{"formula": "elementary step Rh(CH2CHCH2)2* → Rh(CH2CHCH2)* + CH2CHCH2* on Si-terminated RhSi(011) in the MnP structure (b < a < c setting)", "xc": "r2SCAN+rVV10//rev-vdW-DF2", "remark": "this method puts whole depositions too far uphill", "reaction energy E_rxn, non-interacting separate adsorbates [eV]": -0.47}
{"formula": "α-quartz silicon dioxide", "case": "Te_O, charge 0, atom: O with 2 Si at 1.61 to 1.62 Å, 4.9 Å from the defect", "xc": "PBEsol ΔSCF on r2SCAN geometries", "remark": "such values missed their lab check", "O 1s XPS chemical shift relative to the defect-free host [eV]": -0.16}
{"formula": "a free-standing (001) film of 3 cation layers cut from tetragonal (P42/nmc) Hf0.5Zr0.5O2", "case": "indexed on a 3.6 × 3.6 × 5.2 Å cell, Hf and Zr in alternate planes, bare", "xc": "HSE06 on r2SCAN+rVV10 geometries", "remark": "not checked against measurements; the k-mesh can miss a band edge", "mean IE of the two faces [eV]": 8.35, "electron affinity referenced to the mean vacuum level of the two surfaces [eV]": 3.09, "calculated electronic band gap (counting any surface states) [eV]": 5.26}
{"formula": "reaction Ru(acac)2* → Ru(acac)* + acac* on Ru/Si-terminated CsCl-type RuSi(110)", "case": "acac: acetylacetonate", "xc": "rev-vdW-DF2", "remark": "the surface itself rearranges; DFT didn't follow the whole path", "TS Ru···O distance (bond cleavage) [angstrom]": 2.55, "magnitude of the TS imaginary frequency with the slab atoms held fixed [cm^-1]": 99, "total net Bader charge of the adsorbed species in the TS geometry [e]": -1.52, "ZPE difference between transition state and initial state [eV]": -0.05}
{"formula": "initially bare W(110), after adsorbing 4.7 F per nm²", "case": "reaction HF(g) → F(surface) + 1/2 H2(g), 0.85 nm² cell", "xc": "r2SCAN+rVV10", "remark": "this method missed its lab check", "mean differential reaction energy over the range from zero to this coverage [eV]": -1.38}
{"formula": "H-terminated Si(100)-(2×1), one H per surface dimer atom", "case": "reaction Si-H* + MoCl5 → Si-MoCl4* + HCl at a full inhibitor layer of butylphosphonic acid (bound by BuPO3H2 + H* → PC4H10O3* + H2; 5.1 per nm²), less one molecule per cell,, 1.18 nm² cell, gas at 10 Pa", "xc": "transition-state theory on rev-vdW-DF2//r2SCAN+rVV10", "remark": "not checked against measurements; a higher saddle may lie on the way; an unconfirmed saddle; with estimated vibrations", "log10 of the rate constant from the adsorbed state in s⁻¹ at 400 °C": -9.4}
{"formula": "reaction Ru(cod)(CO)3* + O* → Ru(cod)(CO)2* + CO2* on Ru(0001)", "case": "cod: 1,5-cyclooctadiene", "xc": "r2SCAN+rVV10//rev-vdW-DF2", "remark": "this method puts whole depositions too far uphill; a ligand is bound by another atom than usual", "reaction energy E_rxn, non-interacting separate adsorbates [eV]": 1.04}
{"formula": "rutile germanium oxide", "case": "Ga_Ge-H_i associate, charge 0, C1 symmetry, local vibrational mode: the 3rd highest of 3, a bend or wag of H across its bond to O", "xc": "r²SCAN", "remark": "may lie within the host's longitudinal optical band", "harmonic frequency [cm^-1]": 876}
{"formula": "SiMe3(NEt2) adsorbed on Mo(110), with half a layer of O in threefold hollows (2×1)", "case": "coverage 0.89 per nm², intact", "xc": "vdW-DF2", "remark": "not checked against measurements", "adsorption energy, negative when adsorption is favourable [eV]": -0.73}
{"formula": "SiO2 on Si0.75Ge0.25(110) strained to the silicon lattice", "case": "Si dangling bond (backed by three Si, a centre of the Pb family) near the interface, 0.9 Å into the Si0.75Ge0.25 from interface 1, total charge 0, reaction: Si• + H2 → Si-H + H", "xc": "HSE06", "remark": "one path at one site in one model; the released atom ends up bonded, not free; this method missed its lab check", "energy at the top of the minimum-energy path relative to the unreacted neutral dangling bond and isolated H2 [eV]": 1.19, "reaction energy from isolated reactants to isolated products [eV]": 1.10}
{"formula": "reaction [TaO(OH)3(H2O)2] + CH4N2O ⇌ [Ta(CH4N2O)(OH)5] + H2O in aqueous solution", "case": "ligand, in any protonation state: urea", "xc": "ωB97M-V/SMD//B3LYP-D4 with 12 explicit outer waters", "remark": "not checked against measurements, and ωB97M-V/SMD's mean absolute error on binding constants is 1.8 log units", "decimal logarithm of the equilibrium constant K at 25 °C": 1.0, "ΔG° of reaction at 25 °C [kJ/mol]": -5.8}
{"formula": "β-phase Si3N4(0001) with surface group densities of 6.0 nm⁻² (NH2) and 6.0 nm⁻² (NH)", "case": "reaction N-H* + SiH2(NEt2)2 → N-SiH2(NEt2)* + HNEt2 (first ligand exchange), 1.50 nm² cell", "xc": "transition-state theory on rev-vdW-DF2//r2SCAN+rVV10", "remark": "r2SCAN+rVV10 missed its lab check on barriers", "base-10 logarithm of the rate constant (s⁻¹) at 100 °C, with the adsorbed state as the initial state": -2.6, "base-10 logarithm of the rate constant (s⁻¹) at 200 °C, with the adsorbed state as the initial state": 0.4, "base-10 logarithm of the rate constant (s⁻¹) at 300 °C, with the adsorbed state as the initial state": 2.4, "base-10 logarithm of the rate constant (s⁻¹) at 400 °C, with the adsorbed state as the initial state": 3.8}
{"formula": "wz-AlN with a cation-site Y concentration of 16.7%", "case": "(0001) film at +2% biaxial strain, one quasi-random Al40Y8N48 cell, single domain", "xc": "r2SCAN+rVV10", "e33^clamped-ion [C/m²]": -0.38, "internal-strain term of e33 [C/m²]": 2.53, "clamped-ion C33 [GPa]": 381}
{"formula": "free-standing (101) slab of polar orthorhombic (Pca21) HfO2 with 8 cation layers", "case": "polar axis c, with 4 H2O taken up on each face per 36 Å² cell", "xc": "r2SCAN+rVV10", "remark": "not checked against measurements; it may have no barrier to the lower form; only metastable", "effective CN in cation plane 1, counted from the surface toward which the polarization points": 6.5, "effective CN in cation plane 2, counted from the surface toward which the polarization points": 6.5, "effective CN in cation plane 3, counted from the surface toward which the polarization points": 6.6, "effective CN in cation plane 4, counted from the surface toward which the polarization points": 6.5, "effective CN in cation plane 5, counted from the surface toward which the polarization points": 6.6, "effective CN in cation plane 6, counted from the surface toward which the polarization points": 6.4}
{"formula": "amorphous Al2O3 with 7.2×10¹⁴ OH/cm²", "case": "reaction Ta(NMe2)5 → Ta(NMe2)4* + NMe2* (Ta(NMe2)5 = pentakis(dimethylamido)tantalum), 1.11 nm² cell", "xc": "optB88-vdW//r2SCAN+rVV10", "remark": "not checked against measurements; one patch of a glass that a learned potential made; other bonds change too; the slab has a lower form", "energy change from isolated reactants to adsorbed products, surface annealed [eV]": -2.23}
{"formula": "gas-phase ion-pair formation e⁻ + Ru(C2Me2)(CO)4 → Ru(CO)4⁻ + MeC≡CMe⁺ + e⁻", "case": "C2Me2: 2-butyne", "xc": "ωB97M-V//ωB97X-D3(BJ)", "remark": "not checked against measurements", "thermochemical threshold at 0 K [eV]": 8.62}
{"formula": "amorphous 2:1:1 indium-gallium-zinc oxide", "case": "O atom (bonded to 4 In; 3.49 Å from the defect) at interstitial H (charge -1; as a hydroxyl; nearest metals Ga at 2.4 Å, In at 2.7 Å, In at 2.7 Å, In at 2.8 Å and In at 2.8 Å)", "xc": "LAK on r2SCAN geometries", "remark": "such values missed their lab check; a learned potential made the glass; metals trap two of the electrons, and in HSE06 such forms are almost never as stable as charge +1; the sign means little, as η is near 1", "¹⁷O NMR quadrupolar coupling parameter C_Q [MHz]": -1.73}
{"formula": "InGaZnO4 (amorphous, quench rate = 3 K/ps)", "case": "In atom (bonded to 6 O; 3.68 Å from the defect) at interstitial H (charge -1; as a hydroxyl; nearest metals Ga at 2.4 Å, Zn at 2.6 Å, Ga at 2.6 Å, In at 2.7 Å and In at 2.9 Å)", "xc": "r²SCAN", "remark": "such values missed their lab check, which had only other elements; a learned potential made the glass; metals trap two of the electrons, and in HSE06 such forms are almost never as stable as charge +1; includes a lasting rearrangement of the glass", "nuclear quadrupole interaction constant C_Q(¹¹⁵In) [MHz]": -210, "electric field gradient asymmetry parameter": 0.39}
{"formula": "bare Pt(111)", "case": "Cl atom (bonded to 3 Pt of the surface) of the adsorbed product of the step HfCl4 → HfCl3* + Cl*, coverage 0.94 per nm²", "xc": "r2SCAN ΔSCF on r2SCAN+rVV10 geometries", "remark": "its lab check passed, but had no case like this; the program warned about the relaxation's electronic state; the product may have lower forms", "Cl 2p3/2 core-level binding energy relative to E_F (calibrated against one experimental peak) [eV]": 198.45}
{"formula": "hafnium(III) iodide", "sg": "P63/mcm", "xc": "rev-vdW-DF2", "remark": "has imaginary modes", "d_min(Hf-Hf) [angstrom]": 3.228, "closest Hf-I contact [angstrom]": 2.893}
{"formula": "polar orthorhombic (Pca21) Hf0.5Zr0.5O2 with Mg on 3.12% of the cation sites and compensating vacancies on 1.56% of the O sites", "case": "(111) film at +1% biaxial strain, one quasi-random Zr16Hf15MgO63 cell, uniform polarization reversal with the polar and spacer layers swapping roles", "xc": "r²SCAN", "remark": "not checked against measurements; another path to the same state is lower", "polarization switching barrier [meV per formula unit]": 57.5}
{"formula": "polar orthorhombic ZrO2 with both Sn substitution (6.25% of cation sites) and uncompensated O-site vacancies (3.12% of O sites)", "case": "stress-free, one quasi-random Zr30Sn2O62 cell", "xc": "LDA", "remark": "not checked against measurements", "Hill bulk modulus, B_H [GPa]": 195, "Hill-averaged shear modulus [GPa]": 98}
{"formula": "gas-phase ion-pair dissociation e⁻ + SnF(NH2)3 → Sn(NH2)3⁺ + F⁻ + e⁻", "xc": "r2SCAN-D4//ωB97X-D3(BJ)", "remark": "not checked against measurements; a structure keeps a stray imaginary mode", "thermochemical threshold at 0 K [eV]": 8.36}
{"formula": "interstitial O2 in amorphous In-Zn-O (In:Zn = 1:1)", "case": "at a site beside a void where it rests at charge 0 as a triplet O2 molecule, with O bonded to In at 2.60 Å, and O bonded to Zn at 2.29 Å, Zn at 2.40 Å", "xc": "HSE06 (relaxed in HSE06)", "remark": "a learned potential made the glass; not checked against measurements, and a related check on crystals missed; one site in one model; includes a lasting rearrangement of the glass", "trap depth E_c − E_t (0/-) [eV]": 0.88, "trap depth E_c − E_t (-/2-) [eV]": 0.05}
{"formula": "O-deficient orthorhombic Pca2_1 Hf0.5Zr0.5O2 with uncompensated vacancies on 3.12% of the O sites", "case": "(001) film at +2% biaxial strain, one quasi-random Hf16Zr16O62 cell, single domain, axis 1 the long one and 3 along the polarization as counted from fluorite", "xc": "r²SCAN", "remark": "not checked against measurements", "C44 [GPa]": 85, "C55 [GPa]": 69, "C66 [GPa]": 106}
{"formula": "wurtzite AlN with Sc on 16.7% of the cation sites", "case": "(0001) film at -3% biaxial strain, one quasi-random Al40Sc8N48 cell, single domain", "xc": "r2SCAN+rVV10", "remark": "not checked against measurements", "stress-form piezoelectric constant (e33) [C/m²]": 1.22, "stress-form piezoelectric constant (e31) [C/m²]": -0.79, "stress-form piezoelectric constant (e15) [C/m²]": -0.52, "e31,f [C/m²]": -1.22}
{"formula": "aqueous cleavage of the B-O bond of [B(OH)F2-OSiH3]⁻ (a cluster model of borosilicate glass) by acid hydrolysis with H3O⁺", "case": "3 further explicit waters, etchant at 1 mol/L, dissociative path", "xc": "r2SCAN-D4/SMD//B3LYP-D4", "remark": "this method missed its lab check; the change with temperature is unreliable; rough, as its top isn't a saddle", "decadic logarithm of the Eyring–Polanyi rate per bond in s⁻¹ at 80 °C with etchant at 1 mol dm⁻³": 4.0, "decadic logarithm of the Eyring–Polanyi rate per bond in s⁻¹ at 160 °C with etchant at 1 mol dm⁻³": 4.1}
{"formula": "the reaction Ti(CH3CH(CH3)O)3* → Ti(CH3CH(CH3)O)2* + CH3CH(CH3)O* on Si-terminated C49-TiSi2(021) (axes a < c < b)", "xc": "rev-vdW-DF2", "TS Ti···O distance (bond cleavage) [angstrom]": 2.94, "magnitude of the TS imaginary frequency with the slab atoms held fixed [cm^-1]": 113, "total net Bader charge of the adsorbed species in the TS geometry [e]": -0.55, "ZPE difference between transition state and initial state [eV]": 0.00}
{"formula": "wz-Al0.75Sc0.25N with Zr and compensating vacancies on 6.25% and 2.08% of the cation lattice sites, respectively", "case": "(0001) film at +2% biaxial strain, one quasi-random Al32Sc12Zr3N48 cell", "xc": "HSE06 on r2SCAN+rVV10 geometries", "remark": "this method missed its lab check", "calculated electronic band gap (counting any defect levels) [eV]": 3.54}
{"formula": "N dangling bond (backed by two Si) near the interface of SiO2 on Si3N4 (model 2)", "case": "1.2 Å into the amorphous Si3N4 from interface 2", "xc": "HSE06", "remark": "one site in one model; the glass itself may hold the carrier; this method missed its lab check; includes rebonding", "optical (vertical) transition level ε_opt(+1→0) with respect to the valence band maximum of amorphous Si3N4 [eV]": 3.97, "ionic relaxation energy in charge state 0 after a vertical transition from charge state +1 [eV]": 3.86, "1D configuration coordinate offset ΔQ, charge states +1/0 [amu^½ Å]": 3.2}
{"formula": "amorphous TiO2 with 4.1×10¹⁴ OH/cm²", "case": "tetrakis(dimethylamido)hafnium adsorbed on a full inhibitor layer of acetic acid (bound by AcOH + OH* → C2H3O2* + H2O; 4.1 per nm²), 1.46 nm² cell", "xc": "transition-state theory on optB88-vdW//r2SCAN+rVV10", "remark": "not checked against measurements; one patch of a glass that a learned potential made; with estimated vibrations", "log10(k_des/s⁻¹) for molecular desorption at 150 °C": 8.8, "log10(k_des/s⁻¹) for molecular desorption at 250 °C": 11.3, "log10(k_des/s⁻¹) for molecular desorption at 350 °C": 13.1}
{"formula": "gallium(III) nitride", "sg": "P63mc", "case": "wurtzite structure, under a constant hydrostatic pressure of 8 GPa, in tension along [2-1-10], other stresses relaxed, stress and strain counted from the hydrostatic state", "xc": "r²SCAN", "ΔH at tensile strain ε = 1% [meV/atom]": 1.0, "ΔH at tensile strain ε = 2.5% [meV/atom]": 6.3, "ΔH at tensile strain ε = 5% [meV/atom]": 24.3, "ΔH at tensile strain ε = 7.5% [meV/atom]": 52.8, "ΔH at tensile strain ε = 10% [meV/atom]": 90.0, "ΔH at tensile strain ε = 12.5% [meV/atom]": 134.4}